Co-Al compound CoAl3 in P4/mmm, +2.4% equibiaxial strain in (001) by PET-OMat-S (machine-learned potential) → lowest optical phonon at the zone centre (negative if imaginary) 85.36 cm⁻¹
NaSr2SiI in P4mm, -1% [001] uniaxial strain by PET-OMat-S (machine-learned potential) → lowest optical phonon at the zone centre (negative if imaginary) 40.82 cm⁻¹
ordered Hf0.5Zr0.5Se2 in C2/m by PET-OMat-S+D3(BJ) (machine-learned potential) → lowest optical phonon at the zone centre (negative if imaginary) 63.07 cm⁻¹
ordered Ga0.5Al0.5As0.5Sb0.5 in R3m, +1% equibiaxial strain in (0001) by PBE → lowest optical phonon at the zone centre (negative if imaginary) 52.68 cm⁻¹
Li2H in P-3m1 by PBEsol → lowest optical phonon at the zone centre (negative if imaginary) 212.7 cm⁻¹
InTe (indium telluride), isolated sheet by PBE → lowest optical phonon at the zone centre (negative if imaginary) 32.20 cm⁻¹
SrCaSn2O6 in I-42m by MACE-MPA-0 (machine-learned potential) → lowest optical phonon at the zone centre (negative if imaginary) -136.8 cm⁻¹
Cd3Se2Te in P3m1, +3% equibiaxial strain in (0001) by bond-order (force field) → lowest optical phonon at the zone centre (negative if imaginary) 47.40 cm⁻¹
zinc-blende InAs in F-43m, -3% equibiaxial strain in (001) by PBEsol → lowest optical phonon at the zone centre (negative if imaginary) 213.8 cm⁻¹
gamma TiAl, +1.2% equibiaxial strain in (100) by MEAM (force field) → lowest optical phonon at the zone centre (negative if imaginary) 223.9 cm⁻¹
MgGa2GeN4 in Pmm2, +1% equibiaxial strain in (001) by PET-MAD-S 1.6 (machine-learned potential) → lowest optical phonon at the zone centre (negative if imaginary) 147.3 cm⁻¹
Pt-Cu compound Pt3Cu5 in P2/m by EAM (force field) → lowest optical phonon at the zone centre (negative if imaginary) 48.87 cm⁻¹
wurtzite ZnO in P63mc, +2% uniaxial strain along [11-20], other dimensions held by PBE → lowest optical phonon at the zone centre (negative if imaginary) 89.64 cm⁻¹
SnSi2Ge3 in I-4m2 by PBEsol → lowest optical phonon at the zone centre (negative if imaginary) 57.93 cm⁻¹
ordered InAs0.5Sb0.5 in P3m1 by PET-MAD-S 1.6 (machine-learned potential) → lowest optical phonon at the zone centre (negative if imaginary) 38.02 cm⁻¹
B2 AuMg in Pm-3m, +3.6% [001] uniaxial strain by EAM (force field) → lowest optical phonon at the zone centre (negative if imaginary) 250.4 cm⁻¹
ordered Hf0.25Zr0.25Ti0.5N in Pmmm, -0.8% equibiaxial strain in (010) by PBEsol → lowest optical phonon at the zone centre (negative if imaginary) 137.0 cm⁻¹
ordered Cd0.5Zn0.5P2 in F222 by PBE → lowest optical phonon at the zone centre (negative if imaginary) 60.16 cm⁻¹
1T-PtSe2, +1.2% equibiaxial strain in (0001) by vdW-DF-C09 → lowest optical phonon at the zone centre (negative if imaginary) 161.4 cm⁻¹
SiC in Fmmm by PBEsol → lowest optical phonon at the zone centre (negative if imaginary) 223.8 cm⁻¹
PbZnSSe in Pmm2 by PBE → lowest optical phonon at the zone centre (negative if imaginary) 51.16 cm⁻¹, mean electronic relative permittivity 7.917, long-wavelength refractive index (mean over directions) 2.814
Ti-Ag-Pt compound TiAgPt2 in P4/mmm by EAM (force field) → lowest optical phonon at the zone centre (negative if imaginary) 93.85 cm⁻¹
SnSi4C5 in I-4m2, +5.4% shear strain between [100] and [001] by r²SCAN → lowest optical phonon at the zone centre (negative if imaginary) 144.7 cm⁻¹, mean electronic relative permittivity 7.108, long-wavelength refractive index (mean over directions) 2.666
MoP in P-6m2 by SevenNet-l3i5 (machine-learned potential) → lowest optical phonon at the zone centre (negative if imaginary) 331.9 cm⁻¹
BaPbSn2O6 (barium lead tin oxide) in P4/mmm by SevenNet-0 (machine-learned potential) → lowest optical phonon at the zone centre (negative if imaginary) -87.38 cm⁻¹
PdCoSi2 in Pmc21 by PET-OMat-S (machine-learned potential) → lowest optical phonon at the zone centre (negative if imaginary) 114.1 cm⁻¹
ordered Si0.5Ge0.5 in P-6m2, -0.5% equibiaxial strain in (10-10) by GFN1-xTB (tight binding) → lowest optical phonon at the zone centre (negative if imaginary) 61.00 cm⁻¹
ordered In0.4Ga0.6As in C2 by PET-MAD-S 1.6+D3(BJ) (machine-learned potential) → lowest optical phonon at the zone centre (negative if imaginary) 73.19 cm⁻¹
Hf2TiWSi8 in C222 by PET-OMAD-S (machine-learned potential) → lowest optical phonon at the zone centre (negative if imaginary) 125.1 cm⁻¹
LaScAl2O6 (lanthanum scandium aluminum oxide) in R32 by LDA → lowest optical phonon at the zone centre (negative if imaginary) -208.3 cm⁻¹, mean electronic relative permittivity 4.719, long-wavelength refractive index (mean over directions) 2.172, birefringence (extraordinary less ordinary index) -0.042
InP (indium phosphide) in P6_3mc, same cell size and shape as InAs by PBEsol+D3(BJ) → lowest optical phonon at the zone centre (negative if imaginary) 56.41 cm⁻¹
ZrWTe8 in P422, on the lattice of TiWTe8 by PET-MAD-S 1.6 (machine-learned potential) → lowest optical phonon at the zone centre (negative if imaginary) 63.17 cm⁻¹